ZrTaV4 (F-43m), 1 + 1 superlattice
functional: DFT-PBEsol
N(E) within ~0.4 eV of E_F: 1.498 states/eV per atom
modulus of rigidity (Hill average): 16.55 GPa
polycrystalline Young's modulus (Hill): 48.16 GPa
highest phonon frequency at q = 0 for the cell used in the calculation: 314.5 cm⁻¹
Poisson's ratio ν_H in the Hill approximation: 0.455
polycrystalline longitudinal elastic wave velocity v_l: 4.827 km/s

VRu2Zn (P4/mmm, no. 123)
functional: DFT-PBEsol
E_f: -0.22 eV per atom

RbKH2S2O6 (P-1), 2 + 2 superlattice
functional: MACE-MPA-0+D3(BJ) (machine-learned potential)
modulus of rigidity (Hill average): 12.01 GPa
polycrystalline Young's modulus (Hill): 30.29 GPa
Poisson's ratio ν_H in the Hill approximation: 0.261
polycrystalline longitudinal elastic wave velocity v_l: 3.722 km/s
transverse sound velocity v_t of the polycrystalline aggregate: 2.117 km/s
Debye temperature derived from elastic moduli: 285.4 K

RbAlAs (C2/m)
functional: MS1
electron band mass: 0.40 m_e